Computed values

We ran r²SCAN on an O atom (bonded to 1 Ga and 2 Zn; to 2 Ga and 1 Zn without the defect; 1.70 Å from the defect) at an O vacancy holding one H (charge +1; as H on metal; the missing O was bonded to 2 Ga and 2 Zn; nearest metals Zn at 1.7 Å, Ga at 1.7 Å, Ga at 2.3 Å, Zn at 2.6 Å and Zn at 3.6 Å) in am-InGaZnO4 (remark: not checked against measurements; a learned potential made the glass; without the cell's charged background, about 0.2 eV higher per unit of positive charge; with the core hole its sign may differ) and found that its initial-state O 1s core-level binding energy shift relative to the O average in the defect-free film is 0.21 eV and its initial-state O 1s core-level binding energy shift relative to the same atom in the defect-free structure is -0.03 eV.